First-principles data

Calculations on gaseous ZrPh(OMe)3 (name: trimethoxo(phenyl)zirconium) with ωB97M-V//ωB97X-D3(BJ) (remark: the ion is at best metastable) yield a contribution of zirconium 4d atomic orbitals to the molecular orbital holding the excess electron in the relaxed anion of 64 %, a contribution of zirconium 5s atomic orbitals to the molecular orbital holding the excess electron in the relaxed anion of 22 %, a contribution of carbon 2p atomic orbitals to the molecular orbital holding the excess electron in the relaxed anion of 6 % and an RMS radius of the excess-electron orbital in the relaxed anion of 2.1 angstrom.